{"formula": "LiAu₂", "sg": "P-3m1, no. 164", "case": "neutral Li vacancy, biaxially strained by +1.2% in the (0001) plane ({111} in cubic notation), cell of 27 atoms, lithium-rich conditions", "xc": "DFT (PBEsol)", "E_f [eV]": 1.30}
{"formula": "MgLa₂Ni₂", "sg": "P4/mbm, no. 127", "case": "neutral La vacancy, 30-atom supercell, referenced to the pure elements", "xc": "PET-OMat-S (machine-learned potential)", "E_f [eV]": 3.00}
{"formula": "MgInAlO4", "sg": "R3m", "case": "neutral O vacancy (next to 1 Al and 3 Mg), 28-atom cell, from the pure elements", "xc": "revPBE", "remark": "doubtful: it includes the strain energy of another functional's geometry", "E_f [eV]": 5.96}
{"formula": "O3-NaScO₂", "case": "neutral O vacancy, 28-atom supercell, referenced to the pure elements", "xc": "MACE-MPA-0+D3(BJ) (machine-learned potential)", "E_f [eV]": 7.79}